First-principles data

Formula, Symmetry, Method, Bulk modulus K [GPa], observed
trigonal tellurium, #154, revPBE+D3(BJ), 45, bulk modulus 23 GPa (measurement temperature between 1 and 300 K)